{"compound": "the reaction cyclo[CH(O)CHCHCHCH]* → (Cp)* + O* on Rh(111)", "method": "RPBE//rev-vdW-DF2", "activation energy from the adsorbed reactant [eV]": 0.66}